DFT results

Formula & System & Theory & Remark & Result \\
\hline
gaseous SnCl2(OMe) & name: dichloro(methoxo)tin & ωB97M-V//ωB97X-D3(BJ) & not checked against measurements & first vertical ionization energy 9.27 eV; adiabatic ionization potential 8.33 eV; vertical first electron affinity 2.97 eV; electron affinity E(optimized neutral) − E(optimized anion) 3.83 eV; VDE of the anion 4.42 eV \\
step RuH$_2$* + H* → RuH* + H$_2$* on the Ru/Si-terminated (110) facet of RuSi in the CsCl structure & - & RPBE//rev-vdW-DF2 & the path may rise further; only an estimate, as no saddle converged & activation barrier with respect to the separately adsorbed reactants 0.60 eV \\
thermal ALD of CuAl2 on Al-terminated θ-CuAl2(001) from Cu(P(CH3)3)Cp, then Al(C2H5)3 & doses: 10 Pa for 2 s then 100 Pa for 10 s, with 5 s purges & a mean-field microkinetic model on RPBE//rev-vdW-DF2 (worse than guessing on published processes) & this model missed its lab check; the precursor already loosens a ligand as it lands; the model has no sink for the precursor's carbon, so any that stays limits growth; saturation is unsure, as dense layers rebuild the surface; no growth of CuAl2, with solid C favoured; that may be false, as this functional puts deposition too far uphill; not yet steady & net Al GPC at 200 °C -0.015 atoms/nm²; net Cu GPC at 200 °C 0.031 atoms/nm²; net Al GPC at 300 °C 0.00 atoms/nm²; net Cu GPC at 300 °C 0.00 atoms/nm² \\
amorphous AlOF & reaction Al* + 3 F* + 2 SiH4(g) → Al vacancy + AlH2F(g) + 2 SiH3F(g) at a top Al atom (originally bonded to 4 F and 2 O), in a rebuilt form of the surface, 1.39 nm² cell & r²SCAN+rVV10 & this method missed its lab check on which materials etch; one site of one small amorphous model & overall reaction energy, normalized per atom removed 6.74 eV \\